DFT results

GGA-PBE gives CoGa5Ti in P4/mmm a mean atomic volume of 15.5 Å^3/atom.

PW91+SOC gives fcc antimony in Fm-3m a N(E) within ~0.2 eV of EF of 0.678 states/eV per atom and a Fermi-surface average of vF of 13.87 10⁵ m/s.